Calculated properties

1. MgCrPd14 in P4/mmm: DFT-r2SCAN (remark: metallic, and in good metals electrons carry most of the heat) K/G 3.32, longitudinal sound velocity v_L 4.66 km/s, S-wave velocity V_S 2.16 km/s, average acoustic velocity 2.43 km/s, Debye temp. 294 K, minimum lattice thermal conductivity 0.83 W/mK
2. C6H7K2NO9S in P-1: r²SCAN+rVV10 K/G 2.97, longitudinal sound velocity v_L 4.12 km/s, S-wave velocity V_S 1.99 km/s, average acoustic velocity 2.23 km/s, Debye temp. 295 K, minimum lattice thermal conductivity 0.89 W/mK
3. RhPSe in Pmn21: DFT-r2SCAN K/G 1.75, longitudinal sound velocity v_L 6.26 km/s, S-wave velocity V_S 3.57 km/s, average acoustic velocity 3.96 km/s, Debye temp. 459 K, minimum lattice thermal conductivity 1.1 W/mK
4. ScCuSi2 in Cmcm: DFT-r2SCAN (remark: metallic, and in good metals electrons carry most of the heat) K/G 2.02, longitudinal sound velocity v_L 6.66 km/s, S-wave velocity V_S 3.64 km/s, average acoustic velocity 4.06 km/s, Debye temp. 486 K, minimum lattice thermal conductivity 1.3 W/mK
5. CaFe2SiC in Cmcm: DFT-r2SCAN (remark: metallic, and in good metals electrons carry most of the heat) K/G 1.73, longitudinal sound velocity v_L 6.58 km/s, S-wave velocity V_S 3.76 km/s, average acoustic velocity 4.18 km/s, Debye temp. 522 K, minimum lattice thermal conductivity 1.4 W/mK
6. La5Si3N9 in Cmce: DFT-r2SCAN K/G 1.81, longitudinal sound velocity v_L 6.38 km/s, S-wave velocity V_S 3.60 km/s, average acoustic velocity 4.00 km/s, Debye temp. 490 K, minimum lattice thermal conductivity 1.3 W/mK
7. Sr4ZnGa2 in I4/mmm: DFT-r2SCAN (remark: metallic, and in good metals electrons carry most of the heat) K/G 1.44, longitudinal sound velocity v_L 3.58 km/s, S-wave velocity V_S 2.15 km/s, average acoustic velocity 2.38 km/s, Debye temp. 220 K, minimum lattice thermal conductivity 0.42 W/mK
8. Pr(OH)3 in P63/m: DFT-r2SCAN K/G 2.79, longitudinal sound velocity v_L 4.70 km/s, S-wave velocity V_S 2.31 km/s, average acoustic velocity 2.60 km/s, Debye temp. 361 K, minimum lattice thermal conductivity 1.1 W/mK
9. Fe2CoB2 in P4/mbm: DFT-r2SCAN (remark: metallic, and in good metals electrons carry most of the heat) K/G 1.55, longitudinal sound velocity v_L 7.84 km/s, S-wave velocity V_S 4.62 km/s, average acoustic velocity 5.12 km/s, Debye temp. 741 K, minimum lattice thermal conductivity 2.3 W/mK
10. Ca2GdO3 in P-3m1: DFT-r2SCAN (remark: metallic, and in good metals electrons carry most of the heat) K/G 1.55, longitudinal sound velocity v_L 6.51 km/s, S-wave velocity V_S 3.83 km/s, average acoustic velocity 4.25 km/s, Debye temp. 525 K, minimum lattice thermal conductivity 1.4 W/mK
11. Sc3AuAl3Ge2 in P-62m: DFT-r2SCAN (remark: metallic, and in good metals electrons carry most of the heat) K/G 1.94, longitudinal sound velocity v_L 5.50 km/s, S-wave velocity V_S 3.04 km/s, average acoustic velocity 3.38 km/s, Debye temp. 385 K, minimum lattice thermal conductivity 0.94 W/mK
12. AgNb2PS10 in C2/c: r²SCAN+rVV10 K/G 2.11, longitudinal sound velocity v_L 3.45 km/s, S-wave velocity V_S 1.86 km/s, average acoustic velocity 2.08 km/s, Debye temp. 222 K, minimum lattice thermal conductivity 0.52 W/mK